Simulation summary

r²SCAN predicts that AgZnF6 [R-3] has a hull distance of 2 meV per atom, an E_coh per atom of 2.77 eV atom⁻¹ and a density ρ of 4.67 g/cm^3.
r²SCAN+rVV10 gives Rb2MgPaSe4 [P2/m] a nearest-neighbour bond length d(Mg–Se) of 2.83 Å, a nearest-neighbour bond length d(Pa–Se) of 2.84 Å and a nearest-neighbour bond length d(Rb–Se) of 3.37 Å.
r²SCAN gives Ag13Sb2 [P-1] an electric field gradient (EFG) V_zz at antimony nuclei of 4.59 ×10²¹ V/m², a Sb-site field-gradient asymmetry parameter of 0.67, a Sb NQCC (absolute value) of 60.2 MHz and a highest pure quadrupole resonance frequency of antimony of 16.8 MHz.
r²SCAN predicts that Y3Ir2PdIn3 [P-62m] has an Y 4d partial density of states at the Fermi level per eV per Y atom of 0.65, an Ir 5d partial density of states at the Fermi level per eV per Ir atom of 0.43, a Pd 4d partial density of states at the Fermi level per eV per Pd atom of 0.20, an In 5s partial density of states at the Fermi level per eV per In atom of 0.036 and an In 5p partial density of states at the Fermi level per eV per In atom of 0.57.
r²SCAN gives HoCdRhO4 [Imma] (remark: 4f levels left out) a computed minimum vertical gap between the valence and conduction bands of 0.53 eV.
r²SCAN gives Cu4Zn8Sn [I4/mmm] (remark: metallic, and in good metals electrons carry most of the heat) a K/μ of 9.84, a longitudinal sound velocity of 3.80 km s⁻¹, a shear sound velocity of 1.14 km s⁻¹, a mean acoustic wave velocity of 1.30 km s⁻¹, a Debye characteristic temperature of 159 K and an amorphous limit of the lattice thermal conductivity of 0.57 W m-1 K-1.
r²SCAN with spin–orbit coupling gives K2MgSnTe4 [I-42m] a spin splitting ΔE_VB of 29 meV, a spin splitting of the conduction band of 0.00 meV and a spin-splitting coefficient α_CB of 0.08 eV Å.
r²SCAN gives KErP4O12 [P21] a m*_h,b of 2.7 mₑ, a hole mass m_h at 19 degrees from [10−1] of 6.4 mₑ and a hole effective mass at 23 degrees from the direction perpendicular to the bc plane of 25 mₑ.
HSE06 predicts that TlPbCrCl6 [P312] has a magnitude of the largest Cr magnetic moment within atomic spheres of 2.77 μB.
r²SCAN+rVV10 predicts that Rb4AsH [C2/c] has an average Bader volume of Rb of 37.7 Å3, an average Bader volume of As of 68.6 Å3 and an average Bader volume of H of 25.2 Å3.
HSE06 gives MgAl2O4 (magnesium aluminate) [P3m1] a computed minimum vertical gap between the valence and conduction bands of 6.49 eV and a computed band gap in the presence of spin-orbit coupling of 6.48 eV.
r²SCAN gives Au3SnP7 [P21/m] an electron DOS effective mass of 0.66 mₑ, an effective conduction band density of states (300 K) of 1.4e+19 cm^-3, a gap to the next-higher conduction band of 0.42 eV, a hole effective mass m_h* of 0.40 mₑ, a hole density-of-states effective mass of 0.80 mₑ and an effective valence band density of states (300 K) of 1.8e+19 cm^-3.
r²SCAN gives Ti4AgN2 [Cmcm] an imaginary dielectric function ε_2 (interband only) at 0.5 eV of 53, an imaginary dielectric function ε_2 (interband only) at 0.75 eV of 53, an imaginary dielectric function ε_2 (interband only) at 1 eV of 42, an imaginary dielectric function ε_2 (interband only) at 1.25 eV of 32, an imaginary dielectric function ε_2 (interband only) at 1.5 eV of 25 and an imaginary dielectric function ε_2 (interband only) at 2 eV of 18.
r²SCAN gives Cs3LaF7 [Cm] a Cs 5p orbital occupancy per atom of 5.9, a normalized first moment of the occupied Cs 5p projected density of states about the VBM of -4.73 eV, a La 5d orbital occupancy per atom of 0.9, a normalized first moment of the occupied La 5d projected density of states about the VBM of -1.41 eV, a La 4f orbital occupancy per atom of 0.2 and a normalized first moment of the occupied La 4f projected density of states about the VBM of -0.63 eV.
r²SCAN gives CaMgPt4 [F-43m] a density of states at the Fermi level with spin-orbit coupling of 0.83 per eV per atom and a cohesive energy with SOC of 4.86 eV atom⁻¹.
r²SCAN gives NbCrMnGa [F-43m] an average net Bader charge per Nb atom of 0.51 e, an average net Bader charge per Cr atom of 0.22 e, an average net Bader charge per Mn atom of -0.30 e and an average net Bader charge per Ga atom of -0.43 e.